Simulation summary

compound  symmetry  case  method  remark  result
VCoNiSi3  R3m  -  GGA-PBEsol  -  unit cell dimension a 3.779 Å; unit-cell edge length c 18.76 Å
CdI2-type GeI2  P-3m1  -  rSCAN  doubtful  hole effective mass (harmonic mean over directions) 0.872 m₀
C  Fd-3m  Al substituting for C, 1 in 32  r2SCAN+D4  doubtful: it includes the strain energy of another functional's geometry  substitution energy E_sub 6.95 eV
vacancy-ordered double perovskite Cs2SnBr6  Fm-3m  -  rSCAN  -  V/N 36.6 A^3/atom
BaSrZrTiO6  Pmm2  -  rigid-ion Morse (force field)  doubtful  bulk modulus B 172 GPa
SiO2  P1  B-on-Si substitution (site 3 of 4), 1 out of 16  GGA-PBE  -  total magnetization of the cell 1 μ_B; highest spin moment of any atom 0.278 μ_B
rutile MgF2  P42/mnm  neutral vacant F site, magnesium-rich, 24 atoms/cell  PBE+D3  doubtful: it includes the strain energy of another functional's geometry  E_form 1.55 eV
AlIn5P6  P31m  -  PET-OMAD-S (machine-learned potential)  -  bulk modulus B 67 GPa
SnSi3  R3m  (11-20) surface, H-capped slab of thickness 8.1 Å  LDA  -  calculated lowest direct band-gap energy E_dir 1.088 eV
In2VPO8  Amm2  -  GGA-PBEsol  -  relative permittivity εr (electronic contribution, averaged over directions) 3.739; n∞ (orientational average) 1.934
As2Te3  C2/m  nanosheet, 4L  PBE+D3(BJ)  -  electron band mass 0.89 m₀
HfSSe  P3m1  -  PBE+D3(BJ)  -  V/N 22.9 A^3/atom
BaCd2CSe  P3m1  I-on-Se substitution, -1% biaxial strain in the (0001) plane (indexed on the ordered cell), 1 in 6  HSE  -  calculated largest Eg near the Fermi energy 0.320 eV; calculated energy of the lowest unoccupied state relative to the highest occupied state 0.000 eV
AuCuSn2  Imm2  (010) surface, t_film = 5.2 Å  PET-OMat-S (machine-learned potential)  -  surface energy σ 0.83 J m-2
Au3Cu5Sn8  P2/m  Pb substituting for Sn (site 3 of 4), 1 in 16  MACE-MPA-0 (machine-learned potential)  -  substitution energy E_sub 0.31 eV
cubic perovskite CsCdF3  -  -  GGA-PBEsol  -  V/N 17.9 A^3/atom